Simulation summary

DFT (LDA) gives YBi3Cl12 in Im-3m (remark: doubtful: the cell and its end members may not have kept one structure) a mixing energy relative to BiCl3 and YCl3 in the Pm-3m structure of 13.38 meV atom⁻¹.